Calculated properties

NaCl-type caesium fluoride, -1% (001) biaxial strain
functional: DFT-PBEsol
min. optical phonon freq. at Γ (imag. as negative): 110.5 cm-1

C2Ta (space group P6/mmm), with the lattice vectors of TaB2
functional: DFT-PBEsol
min. optical phonon freq. at Γ (imag. as negative): -713.0 cm-1